Q: What does r2SCAN ΔSCF on r2SCAN+rVV10 geometries give for a surface Si atom (bonded to 3 N, and to C of the adsorbate; 0.2 Å below the adsorbate-free surface's top heavy atom; one of 3 alike) beside reacted AlMe3 (split into Al (on N) and 3 × CH3 (on Si)) on pristine β-Si$_3$N$_4$(0001) (areal coverage of 0.67 per square nanometer) (remark: its lab check passed, but had no case like this; the surface is metastable, as it has a lower form; other products may be lower)?
A: The Si 2p3/2 BE (vs. E$_{vac}$ of the adsorbate-free surface, one-point calibration to experiment) is 107.00 eV, the ΔE$_B$(Si 2p3/2) relative to the substrate line is 0.19 eV, the initial-state contribution to the Si 2p3/2 core-level shift relative to the substrate peak is 0.14 eV and the ΔBE_final(Si 2p3/2) vs. substrate peak is 0.05 eV.

Q: What does HSE06 ΔSCF on r2SCAN+rVV10 geometries give for a surface Si atom (bonded to 3 Si, and to Si of the adsorbate; 0.1 Å above the adsorbate-free surface's top heavy atom) beside the adsorbed product of the step Si-H* + SiMe3(NMe2) → Si-SiMe3* + HNMe2 on (111) face of silicon whose topmost atoms each carry a single hydrogen atom (areal coverage of 0.87 per square nanometer) (remark: its lab check passed, but had no case like this; the product may have lower forms)?
A: The Si 2p3/2 BE (vs. E$_{vac}$ of the adsorbate-free surface, one-point calibration to experiment) is 103.98 eV and the ΔE$_B$(Si 2p3/2) relative to the substrate line is -0.08 eV.

Q: What does r2SCAN ΔSCF on r2SCAN+rVV10 geometries give for a Si atom (in C6H18N3Si; bonded to 3 N, and to O of the surface) of reacted SiH(NMe2)3 (split into C6H18N3Si (on O) and H (on Ru)) on Ru(0001), with a quarter layer of O in hcp hollows (2×2) (coverage 0.99 per nm²) (remark: its lab check passed, but had no case like this; other products may be lower)?
A: The Si 2p3/2 core-electron binding energy (CEBE) from E$_F$ on a scale anchored to one measured line is 101.72 eV.

Q: What does PBEsol ΔSCF on r2SCAN+rVV10 geometries give for a surface Si atom (bonded to 3 Ge, and to Cl of the adsorbate; 0.5 Å below the adsorbate-free surface's top heavy atom) beside reacted SiHCl3 (split into Cl2HSi (on Ge) and Cl (on Si)) on bare Si0.5Ge0.5(100), with buckled dimers (p(2×2)) (coverage 0.82 per nm²) (remark: its lab check passed, but had no case like this; one random arrangement of the alloy; other products may be lower)?
A: The Si 2p3/2 BE (vs. E$_{vac}$ of the adsorbate-free surface, one-point calibration to experiment) is 105.05 eV and the ΔE$_B$(Si 2p3/2) relative to the substrate line is 0.76 eV.

Q: What does PBEsol ΔSCF on r2SCAN+rVV10 geometries give for a surface Si atom (bonded to 4 O, and to S of the adsorbate; 1.5 Å below the adsorbate-free surface's top heavy atom) beside intact adsorbed EtSH on dried a-SiO$_2$ with strained, exposed Si atoms and 1.4 free OH groups per nm² (areal coverage of 0.69 per square nanometer) (remark: its lab check passed, but had no case like this; one small patch, and a learned potential made the glass; the surface is metastable, as it has a lower form; at best metastable, as a reacted form is lower)?
A: The Si 2p3/2 BE (vs. E$_{vac}$ of the adsorbate-free surface, one-point calibration to experiment) is 109.00 eV and the ΔE$_B$(Si 2p3/2) relative to the substrate line is 0.42 eV.

Q: What does RPBE ΔSCF on r2SCAN+rVV10 geometries give for a surface Si atom (bonded to 4 Ni and Si, and to C of the adsorbate; 0.1 Å above the adsorbate-free surface's top heavy atom) beside intact adsorbed CF on bare NiSi(010), in the setting Pnma, whose b is the shortest axis (coverage 0.89 per nm²) (remark: its lab check passed, but had no case like this; the thin slab distorts; the surface is metastable, as it has a lower form; a bond of the surface opens)?
A: The Si 2p3/2 core-electron binding energy (CEBE) from E$_F$ on a scale anchored to one measured line is 99.32 eV and the ΔE$_B$(Si 2p3/2) relative to the substrate line is -0.35 eV.

Task: estimate the RPBE ΔSCF on r2SCAN+rVV10 geometries result for bare C54-TiSi2(001) (remark: its lab check passed, but had no case like this; the thin slab distorts; the surface is metastable, as it has a lower form).
Answer: Si 2p3/2 core-level binding energy of interior atoms in the bulk, relative to E$_F$ and calibrated against one experimental line 99.08 eV

Task: estimate the RPBE ΔSCF on r2SCAN+rVV10 geometries result for a Si atom (bonded to 2 Cl, and to Co and Si of the surface) of intact adsorbed SiCl2 on bare CoSi2(111), ending in a Si-Co-Si trilayer (coverage 0.91 per nm²) (remark: its lab check passed, but had no case like this).
Answer: Si 2p3/2 core-electron binding energy (CEBE) from E$_F$ on a scale anchored to one measured line 100.67 eV and ΔE$_B$(Si 2p3/2) relative to the substrate line 1.18 eV